Formula & Space group & Case & Method & Remark & Isotropic ⁹¹Zr hyperfine coupling a [MHz] \\
\hline
baddeleyite (zirconium dioxide) & - & Ge_Zr–Ti_Zr, charge +1, spin 1/2, about C1 symmetry, nucleus: Zr with 7 O at 2.02 to 2.32 Å, 2.23 Å from the atom with the most spin & HSE06 hybrid DFT & a lower, rearranged state exists; the isotropic part is numerically unsure by about 3 MHz; the isotropic part lacks core polarization & 7.22 \\
HfZrO4 (HZO) & Pc, No. 7 & Al_Hf–F_O, polar orthorhombic phase, Hf and Zr in alternate (001) planes, charge +1, spin 1/2, on the O site with 2 Hf and 1 Zr at a mean 2.11 Å, about C1 symmetry, nucleus: Zr with 7 O at 2.02 to 2.43 Å, 2.43 Å from the atom with the most spin & DD-PBE0 on HSE06 geometries & a lower, rearranged state exists; the isotropic part is numerically unsure by about 3 MHz; the isotropic part lacks core polarization & 7.68 \\
zircon-type ZrSiO4 & - & N_O–V_O, charge 0, spin 1/2, about Cs symmetry, nucleus: Zr with 6 O at 2.07 to 2.27 Å and 1 N at 2.12 Å, 3.06 Å from the atom with the most spin & r2SCAN on HSE06 geometries & this charge is never the stable one; the isotropic part is numerically unsure by about 3 MHz; the isotropic part lacks core polarization; in a test radical the isotropic part was over 25% off the all-electron value & 12.4 \\